First-principles data

We ran transition-state theory on optB88-vdW//r2SCAN+rVV10 on MoO2Cl2 adsorbed on a full inhibitor layer of trimethoxy(propyl)silane (bound by Si(nPr)(OMe)3 + H* → SiC5H13O2* + CH4O; 2.8 per nm²) on amorphous SiO2 with 4.1 OH/nm² (surface cell area 1.45 nm², p = 10 Pa) (remark: not checked against measurements; one patch of a glass that a learned potential made; the slab has a lower form; with estimated vibrations) and found that its log10 of the equilibrium fractional coverage by the intact molecule, ignoring reactions (400 °C) is -9.6.
When Hf(NO3)4 adsorbed on a full inhibitor layer of butanethiol (bound by BuSH → C4H9S* + ½ H2; 6.1 per nm²) on bare Cu(111) (1.48 nm² cell, gas at 10 Pa) is calculated with transition-state theory on optB88-vdW//r2SCAN+rVV10 (remark: not checked against measurements; with estimated vibrations), the log10 of the equilibrium fractional coverage by the intact molecule, ignoring reactions (250 °C) is -6.1.